Simulation summary

Within DFT-r2SCAN, calcium-doped ZrO2 in the polar Pca2_1 phase, Ca on 3.12% of cation sites with compensating V_O on 1.56% of O sites (coherent with the (111) plane of the polar phase at 0% biaxial strain, in its own most stable orientation, one SQS supercell (Zr31CaO63)) (remark: not checked against measurements) is found to have a theoretical band-gap energy (counting any defect levels) of 4.0 eV.
Within DFT-r2SCAN, gallium-doped Hf0.5Zr0.5O2 in the polar Pca2_1 phase, Ga on 6.25% of cation sites with compensating V_O on 1.56% of O sites ((001) film, -1% biaxial strain, one Hf15Zr15Ga2O63 SQS) (remark: not checked against measurements) is found to have a theoretical band-gap energy (counting any defect levels) of 4.1 eV.
Within DFT-PBEsol, Al0.75Sc0.25N:Ge with compensating cation vacancies, layered hexagonal with the layers fixed flat, cation-site fractions 6.25% Ge and 2.08% vacant (stress-free, Al32Sc12Ge3N48 SQS supercell, one configuration) (remark: the same calculation in HSE06 missed its lab check) is found to have a theoretical band-gap energy (counting any defect levels) of 2.0 eV.
Ga/Ta co-substituted Pca2₁ ZrO2 (Ga on 3.12% of cation sites, Ta on 3.12% of cation sites) (stress-free, Zr30GaTaO64 SQS supercell, one configuration) was studied in HSE06 on r2SCAN+rVV10 geometries (remark: not checked against measurements), where its theoretical band-gap energy (counting any defect levels) equals 5.2 eV.
Within DFT-PBEsol, antipolar orthorhombic (Pbca) Hf0.5Zr0.5O2 with Gd on 6.25% of the cation sites, Sc on 6.25% of the cation sites and compensating vacancies on 3.12% of the O sites (stress-free, one quasi-random Hf14Zr14Gd2Sc2O62 cell) (remark: not checked against measurements; 4f levels left out) is found to have a theoretical band-gap energy (counting any defect levels) of 3.7 eV.
Within HSE06 on r2SCAN+rVV10 geometries, P21/c Hf0.5Zr0.5O2 with 18.8% of the cations replaced by Ga, charge-balanced by O vacancies at 4.69% site concentration (stress-free, Hf13Zr13Ga6O61 SQS supercell, one configuration) (remark: not checked against measurements) is found to have a theoretical band-gap energy (counting any defect levels) of 5.3 eV.
Within HSE06 on r2SCAN+rVV10 geometries, rock salt GaN with O on 12.5% of the anion sites and compensating vacancies on 4.17% of the cation sites (stress-free, Ga46N42O6 cell) (remark: this method missed its lab check) is found to have a theoretical band-gap energy (counting any defect levels) of 2.5 eV.
Within HSE06 on r2SCAN+rVV10 geometries, the (21-30) 180° domain wall in wurtzite MgSe (IDB* structure, kink-kink separation 2.5 cells, kink-mediated wall motion using the existing kinks) (remark: not checked against measurements; small changes of the gap are unreliable) is found to have a theoretical band-gap energy (of a single domain, on the supercell's k-mesh) of 3.6 eV, a theoretical band-gap energy (with the walls, on the supercell's k-mesh) of 3.6 eV, a ΔE_v (relative to single domain) of 0.07 eV and an E_c − E_c(single domain) of 0.02 eV.